DFT results

[DFT-HSE06] tetragonal Lu2NBi (space group No. 129): energy of formation = -1.38 eV per atom
[SOGGA] hexagonal HfZr2 (space group No. 191): energy of formation = -0.04 eV per atom